RuCoZnSi [F-43m, #216]; DFT (LDA) (remark: doubtful: it includes the strain energy of another functional's geometry); energy of formation -0.39 eV per atom
ordered Sr3Sn0.5Ge0.5O [Pmma, #51], 2 + 2 superlattice; DFT-PBEsol (remark: doubtful); shear modulus (Hill average) 36.03 GPa; Young's modulus (Hill average) 87.09 GPa; Poisson's ratio (Hill average) 0.208; longitudinal speed of sound in a polycrystal 4.494 km/s; transverse speed of sound in a polycrystal 2.727 km/s; elastic Debye temperature 304.1 K
ordered GaP0.75As0.25 [Amm2, #38]; GW (G0W0@PBE); calculated band gap 1.87 eV [experiment: GaP0.75As0.25 (alloy, F-43m): band gap = 2.12 eV (300 K, indirect, single-crystal epitaxial film, optical measurement)]
indium monotelluride, two-dimensional crystal, two layers, parallel, Te over a hollow; PBEsol+D3 (remark: doubtful); ionization potential 4.94 eV